Compound & Space group & Case & Method & Remark & Result \\
\hline
Al2SbP & Ima2 & - & PBEsol & - & cell volume per atom 25 Å^3/atom \\
BaSrZr2O6 & Amm2 & -0.75% [010] uniaxial strain & LDA & - & conduction-band effective mass 0.50 m_0 \\
Mo2S3Se & Pmm2 & +2.4% biaxial strain in the (010) plane & PBE+D3(BJ) & - & largest Mo–ligand distance in the first coordination shell 2.539 Å; out-of-plane strain ε_⊥ for the (010) orientation -0.853 % \\
InGa3Al2N6 & P-4m2 & -1.5% biaxial strain in the (001) plane & r2SCAN & - & ⟨ε_∞⟩ 5.478 \\
W2S3Se & Cm & at 4 gigapascals & PBE+D3(BJ) & - & largest W–ligand distance in the first coordination shell 2.516 Å; volumetric strain -5.883 % \\
Pt3Pd4NiSi8 & Pm & -1.5% uniaxial strain along [100] & WC & - & electronic DOS in a window of about ±0.4 eV centered on the Fermi energy 0.257 states/eV per atom \\
zinc tin phosphide & P-4m2 & - & PBE & without LO-TO splitting & highest Γ-point phonon frequency 318 cm⁻¹ \\
LiAl5S8 & F-43m & - & AM05 & without LO-TO splitting & highest Γ-point phonon frequency 474 cm⁻¹ \\